Computed values

clean Ru(0001) surface versus an a-HfO2 surface with 6.7 OH groups per nm², initial uptake of HfCl4 after the inhibitor bis(dimethylamino)dimethylsilane (100 Pa; a layer with a one-molecule gap in each cell wherever it stays), gas-phase precursor at a pressure of 10 Pa by transition-state theory on rev-vdW-DF2//r2SCAN+rVV10 (no better than guessing on published processes) (remark: this method missed its lab check on sticking probabilities; first steps on ideal surfaces, not a film's selectivity; one patch of a glass that a learned potential made; this approach missed its lab check on selectivity; uptake on HfO2 may be too high; uptake on Ru(0001) may be too high) -> log10 of the uptake rate on Ru(0001) over that on HfO2 (150 °C) 0.0, log10 of the uptake rate on Ru(0001) over that on HfO2 (250 °C) 0.0, log10 of the uptake rate on Ru(0001) over that on HfO2 (350 °C) 0.0
hcp Ru Σ7 (21-30)[0001] symmetrical tilt grain boundary with Nb impurity, A = 0.61 nm² per solute by r2SCAN meta-GGA (remark: not checked against measurements; the host has moments that may be an artifact) -> free-surface segregation energy from a substitutional site in bulk Ru (negative if bound) (solute left where the cleavage finds it) -0.60 eV
elemental silicon, N interstitial (N(i)), charge 0, spin 1/2, about Cs symmetry, nucleus: Si with 4 Si at 2.37 to 2.46 Å, 3.29 Å from the atom with the most spin by r2SCAN on HSE06 geometries -> net spin on the atom (in its Voronoi cell) 0.050 electrons
adlayer of hfac on Cu(111), 1.41 nm² cell, hfac: hexafluoroacetylacetonate by optB88-vdW//rev-vdW-DF2 (remark: not checked against measurements; lies above a mixture of thinner and denser layers in rev-vdW-DF2) -> mean formation energy per adsorbate (1.4 per nm², against H2O(g), CH4(g), HF(g) and H2(g)) 8.78 eV
amorphous Ga-Zn oxide (Ga:Zn = 1:1), O atom (bonded to 1 Ga and 3 Zn at 1.90 to 2.24 Å), defect-free, quenched sample 2 by LAK on r2SCAN geometries (remark: such values missed their lab check; a learned potential made the glass) -> quadrupole coupling C_Q of ¹⁷O 3.19 MHz
Si0.5Ge0.5(100)-(2×1), with one F on each dimer atom, etch step (*Ge)2(*GeF)SiF + HF(g) → (*Ge)2SiF2 + *GeHF (HF breaking the Si-Ge dimer bond), at a site where one Si atom starts bonded to F at 1.59, Ge at 2.38, Ge at 2.39, Ge at 2.46 Å, 1.22 nm² cell by rev-vdW-DF2//r2SCAN+rVV10 (remark: not checked against measurements; one random arrangement of the alloy) -> adsorption energy before reaction (negative if bound) -0.35 eV, reaction energy (from the separated reactants to the product) -1.49 eV
ferroelectric Pca2_1 Hf0.5Zr0.5O2(001) film sandwiched between Ti-terminated TiN(111) electrodes under short-circuit conditions, 8 cation planes thick, ordered alloy, rock-salt TiN strained to fit the film, abrupt single-domain model, polarization counted from cubic fluorite, with 1 O removed for each outermost cation at its top interface, polarized away from the top interface by RPBE on r2SCAN+rVV10 geometries (remark: not checked against measurements; an energy is sensitive to spin; the film became distorted at an interface; the reference film became distorted at an interface; includes any change in the interface's reconstruction) -> energy change from the stoichiometric interface (relative to O2 at 0 K, uncorrected) 4.75 eV per O removed
iridium (Fm-3m), stretched equally in all directions within (110), thickness unconstrained by r2SCAN meta-GGA (remark: past the first instability in r2SCAN) -> stiffness of the softest long-wavelength acoustic wave (at 8% biaxial strain) 96.4 GPa, stiffness of the softest long-wavelength acoustic wave (at 12% biaxial strain) 42.4 GPa